Calculated properties

Crystal & Symmetry & Theory & Result \\
\hline
Sc4Ir7Ga6 & Im-3m & DFT-r2SCAN & mean Bader charge on scandium atoms 1.68 e; mean Bader charge on iridium atoms -1.15 e; mean Bader charge on gallium atoms 0.22 e \\
Sc2Ti2GeSi & P4mm, tetragonal & DFT-r2SCAN & mean Bader charge on scandium atoms 1.50 e; mean Bader charge on titanium atoms 0.73 e; mean Bader charge on germanium atoms -2.18 e; mean Bader charge on silicon atoms -2.29 e \\
ordered Ba0.5Ca0.5Ag5 & Pmmm, orthorhombic & DFT-r2SCAN & mean Bader charge on barium atoms 1.30 e; mean Bader charge on calcium atoms 1.47 e; mean Bader charge on silver atoms -0.28 e \\
Li2Pb2CuB4O10 & C2/c, monoclinic & r2SCAN+U & mean Bader charge on lithium atoms 0.90 e; mean Bader charge on lead atoms 1.40 e; mean Bader charge on copper atoms 1.23 e; mean Bader charge on boron atoms 2.41 e; mean Bader charge on oxygen atoms -1.55 e \\
AuRhTeO6 & P-31c & DFT-r2SCAN & mean Bader charge on gold atoms 1.25 e; mean Bader charge on rhodium atoms 1.54 e; mean Bader charge on tellurium atoms 3.29 e; mean Bader charge on oxygen atoms -1.01 e \\
CaPS4 & P-1, triclinic & r2SCAN+rVV10 & mean Bader charge on calcium atoms 1.54 e; mean Bader charge on phosphorus atoms 1.60 e; mean Bader charge on sulfur atoms -0.79 e \\
HfZr2Pd5 & Pbam & DFT-r2SCAN & mean Bader charge on hafnium atoms 1.76 e; mean Bader charge on zirconium atoms 1.71 e; mean Bader charge on palladium atoms -1.03 e \\
YGeBi & Cmcm & r2SCAN+rVV10 & mean Bader charge on yttrium atoms 1.63 e; mean Bader charge on germanium atoms -1.10 e; mean Bader charge on bismuth atoms -0.53 e \\
NdCu4Al8 & I4/mmm, tetragonal & DFT-r2SCAN & mean Bader charge on neodymium atoms 1.21 e; mean Bader charge on copper atoms -1.38 e; mean Bader charge on aluminum atoms 0.54 e \\
RbSnPSe4 & P2_1/m, monoclinic & r2SCAN+rVV10 & mean Bader charge on rubidium atoms 0.82 e; mean Bader charge on tin atoms 1.02 e; mean Bader charge on phosphorus atoms 0.55 e; mean Bader charge on selenium atoms -0.60 e \\
KNaS & Pnma, orthorhombic & DFT-r2SCAN & mean Bader charge on potassium atoms 0.78 e; mean Bader charge on sodium atoms 0.82 e; mean Bader charge on sulfur atoms -1.60 e \\
CaLu2O4 & Pnma, orthorhombic & DFT-r2SCAN & mean Bader charge on calcium atoms 1.58 e; mean Bader charge on lutetium atoms 2.15 e; mean Bader charge on oxygen atoms -1.47 e \\
K4U3Si4O17 & C2/m & r2SCAN+U & mean Bader charge on potassium atoms 0.90 e; mean Bader charge on uranium atoms 2.84 e; mean Bader charge on silicon atoms 3.31 e; mean Bader charge on oxygen atoms -1.49 e \\
NaCeBr4 & C2/m & r2SCAN+rVV10 & mean Bader charge on sodium atoms 0.88 e; mean Bader charge on cerium atoms 1.97 e; mean Bader charge on bromine atoms -0.71 e \\
LiSiBO4 & I-4, tetragonal & DFT-r2SCAN & mean Bader charge on lithium atoms 0.91 e; mean Bader charge on silicon atoms 3.33 e; mean Bader charge on boron atoms 2.45 e; mean Bader charge on oxygen atoms -1.67 e \\
C9H15NO7S & P1, triclinic & r2SCAN+rVV10 & mean Bader charge on carbon atoms 0.47 e; mean Bader charge on hydrogen atoms 0.12 e; mean Bader charge on oxygen atoms -1.20 e; mean Bader charge on nitrogen atoms -1.47 e; mean Bader charge on sulfur atoms 3.86 e \\
C28H22CuN8O6 & P-1 & r2SCAN+rVV10 & mean Bader charge on copper atoms 1.15 e; mean Bader charge on carbon atoms 0.34 e; mean Bader charge on oxygen atoms -1.25 e; mean Bader charge on nitrogen atoms -1.03 e; mean Bader charge on hydrogen atoms 0.23 e \\
Mg3Rh2 & P4/mbm & DFT-r2SCAN & mean Bader charge on magnesium atoms 1.53 e; mean Bader charge on rhodium atoms -2.29 e \\
YMg3P3 & P6_3/mmc, hexagonal & DFT-r2SCAN & mean Bader charge on yttrium atoms 1.90 e; mean Bader charge on magnesium atoms 1.62 e; mean Bader charge on phosphorus atoms -2.25 e \\
LuOI & P4/nmm, tetragonal & r2SCAN+rVV10 & mean Bader charge on lutetium atoms 2.13 e; mean Bader charge on oxygen atoms -1.42 e; mean Bader charge on iodine atoms -0.71 e \\
RbCoNpN3 & P-1 & DFT-r2SCAN & mean Bader charge on rubidium atoms 0.82 e; mean Bader charge on cobalt atoms 0.92 e; mean Bader charge on neptunium atoms 2.24 e; mean Bader charge on nitrogen atoms -1.33 e \\
TbCl2F & C2/c, monoclinic & DFT-r2SCAN & mean Bader charge on terbium atoms 2.26 e; mean Bader charge on chlorine atoms -0.73 e; mean Bader charge on fluorine atoms -0.79 e \\
BaCo2Sn2 & C2/c & DFT-r2SCAN & mean Bader charge on barium atoms 1.28 e; mean Bader charge on cobalt atoms -0.25 e; mean Bader charge on tin atoms -0.39 e \\
K2BeTe2 & Ibam, orthorhombic & r2SCAN+rVV10 & mean Bader charge on potassium atoms 0.79 e; mean Bader charge on beryllium atoms 1.53 e; mean Bader charge on tellurium atoms -1.55 e \\